Relaxed structures from a DFT study of these cases:
- bulk polar (Pca21) ZrO2; stress-free
- bulk CsCl-type RuAl; stress-free
- a shorted capacitor of polar (Pca21) ZrO2 (001) between RuAl(110) electrodes; 8 cation planes thick, CsCl-type RuAl strained to fit the film, abrupt single-domain model

They can include metastable forms, forms that only their symmetry keeps from distorting, and reference structures, such as a clean host or a free molecule. Many lattices were held, and may come from another functional. Learned potentials proposed many of the starting structures, and made any amorphous part.

A periodic stack of film and electrode (30 Al, 96 O, 30 Ru and 48 Zr atoms), relaxed in r2SCAN+rVV10 with its third lattice vector free:
204
Lattice="5.2694 0 0 0 15.1772 0 0.8572 -1.4201 31.0179" pbc="T T T"
Zr 2.53 2.614 0.002
Zr 5.14 4.911 0.021
Zr 2.501 7.576 0.064
Zr 5.037 9.975 0.16
O 3.473 0.891 0.605
O 0.836 1.582 0.694
O 3.409 5.924 0.722
O 0.778 6.588 0.746
O 0.787 11.667 0.716
O 3.387 11.028 0.829
O 4.087 13.641 1.085
O 4.063 3.544 1.245
O 1.407 8.999 1.203
O 1.478 14.095 1.166
O 1.421 3.947 1.292
O 4.031 8.53 1.324
Zr 2.85 -0.113 2.463
Zr 0.217 2.566 2.541
Zr 0.187 12.665 2.485
Zr 2.826 4.901 2.57
Zr 0.192 7.578 2.581
Zr 2.799 9.959 2.595
O 4.626 0.834 3.166
O 1.993 1.566 3.207
O 4.611 5.882 3.247
O 1.986 6.623 3.243
O 4.599 10.953 3.22
O 1.934 11.67 3.239
O 3.876 13.656 3.706
O 1.252 14.048 3.73
O 3.905 3.521 3.797
O 1.269 3.927 3.815
O 3.888 8.592 3.832
O 1.247 8.978 3.797
Zr 5.141 -0.154 5.034
Zr 2.495 12.682 5.046
Zr 2.504 2.547 5.089
Zr 5.136 4.898 5.107
Zr 2.501 7.608 5.112
Zr 5.127 9.975 5.097
O 3.36 0.822 5.719
O 0.712 1.566 5.722
O 3.346 10.954 5.736
O 0.722 11.694 5.745
O 3.347 5.881 5.756
O 0.709 6.631 5.755
O 4.06 3.52 6.338
O 1.428 3.926 6.342
O 1.427 8.996 6.345
O 4.072 13.644 6.291
O 1.433 14.057 6.297
O 4.063 8.592 6.354
Zr 2.832 -0.16 7.592
Zr 5.46 2.544 7.616
Zr 2.821 4.908 7.629
Zr 5.462 7.62 7.635
Zr 2.831 9.972 7.628
Zr 5.466 12.67 7.6
O 1.985 1.572 8.247
O 4.611 0.817 8.261
O 4.617 5.882 8.269
O 1.981 6.641 8.278
O 4.622 10.942 8.264
O 1.983 11.701 8.263
O 3.896 3.523 8.867
O 1.259 3.927 8.868
O 3.903 8.588 8.887
O 1.269 9 8.889
O 3.899 13.639 8.856
O 1.267 14.055 8.852
Zr 5.125 -0.171 10.14
Zr 2.495 2.542 10.138
Zr 5.131 4.913 10.146
Zr 2.496 12.667 10.149
Zr 2.493 7.63 10.168
Zr 5.13 9.97 10.17
O 3.338 0.811 10.789
O 0.692 1.578 10.765
O 3.326 5.872 10.774
O 0.7 6.648 10.8
O 3.33 10.922 10.776
O 0.699 11.719 10.771
O 4.049 3.523 11.394
O 1.416 3.928 11.392
O 4.054 8.576 11.426
O 1.421 9.005 11.44
O 4.056 13.633 11.417
O 1.418 14.062 11.401
Zr 5.446 2.531 12.644
Zr 2.813 4.916 12.649
Zr 2.831 -0.167 12.681
Zr 5.473 7.625 12.702
Zr 2.859 9.978 12.71
Zr 5.493 12.666 12.69
O 4.696 10.883 13.238
O 2.054 11.763 13.235
O 4.627 0.792 13.299
O 1.993 1.603 13.257
O 4.632 5.844 13.257
O 2.01 6.667 13.296
O 3.886 3.511 13.932
O 1.249 3.934 13.924
O 3.939 8.558 13.973
O 1.302 9.017 13.99
O 3.93 13.623 13.976
O 1.295 14.082 13.96
Zr 5.078 4.884 15.144
Zr 5.079 -0.181 15.222
Zr 2.435 2.54 15.156
Zr 2.476 7.64 15.219
Zr 5.14 9.988 15.235
Zr 2.507 12.668 15.215
O 3.292 10.85 15.6
O 0.665 11.805 15.631
O 0.635 6.661 15.68
O 3.285 0.814 15.75
O 0.668 1.587 15.755
O 3.306 5.849 15.75
O 3.911 3.512 16.511
O 1.294 3.952 16.513
O 4.008 8.522 16.508
O 1.347 14.109 16.513
O 1.365 9.005 16.591
O 3.981 13.634 16.606
Zr 5.338 2.539 17.643
Zr 5.446 7.497 17.612
Zr 2.761 4.933 17.653
Zr 2.961 9.937 17.709
Zr 5.566 12.65 17.668
Zr 2.717 -0.125 17.753
O 4.814 10.825 17.905
O 2.007 6.728 17.952
O 2.173 11.77 18.03
O 4.518 0.756 18.195
O 4.609 5.725 18.338
O 1.817 1.679 18.421
Ru 5.256 4.125 19.87
Ru 3.519 1.494 19.99
Ru 4.942 11.502 20.04
Al 2.287 11.651 19.951
Ru 1.746 6.604 20.051
Ru 3.352 9.032 20.114
Ru 1.707 14.124 20.119
Al 0.938 1.534 20.175
Al 4.308 6.553 20.159
Al 0.725 9.053 20.212
Al 4.352 14.068 20.191
Al 2.583 4.03 20.339
Al 2.602 0.251 22.121
Ru 5.204 0.252 22.089
Al 4.359 2.785 22.097
Al 0.834 5.29 22.143
Ru 1.644 10.381 22.108
Al 0.703 12.817 22.138
Ru 3.368 12.816 22.096
Ru 1.702 2.754 22.182
Ru 3.479 5.316 22.231
Al 2.53 7.805 22.198
Ru 5.199 7.767 22.189
Al 4.276 10.313 22.171
Ru 1.661 -1.075 24.153
Al 4.293 -1.068 24.155
Al 0.804 1.431 24.215
Ru 3.415 1.465 24.175
Ru 5.219 4.026 24.219
Al 4.358 6.571 24.244
Al 0.815 9.095 24.18
Ru 3.444 9.086 24.202
Al 2.539 11.603 24.178
Ru 5.171 11.572 24.209
Al 2.577 4.009 24.277
Ru 1.714 6.554 24.259
Al 4.448 2.607 26.08
Al 2.482 0.118 26.233
Ru 1.695 10.356 26.244
Al 0.741 12.844 26.212
Ru 5.105 0.166 26.301
Al 0.902 5.298 26.292
Ru 3.542 5.418 26.309
Al 2.61 7.882 26.264
Ru 5.239 7.852 26.275
Al 4.31 10.36 26.306
Ru 3.408 12.842 26.252
Ru 1.618 2.628 26.386
O 3.486 3.298 27.446
Al 5.966 9.294 28.164
Al 2.676 11.499 28.202
Al 4.108 -1.047 28.315
Ru 3.255 1.359 28.339
Ru 1.948 6.556 28.333
Ru 1.47 -1.199 28.359
Al 6.013 1.189 28.37
Ru 5.149 4.239 28.364
Al 4.61 6.651 28.351
Ru 3.433 9.023 28.423
Ru 5.154 11.766 28.475
Al 2.326 4.152 28.584
O 1.658 8.429 29.452
O 5.014 2.056 29.622
O 1.753 12.16 29.673
O 2.403 2.773 29.803
O 4.392 7.64 29.901
Zr 3.39 11.223 31.01
Zr 6.091 13.665 30.974
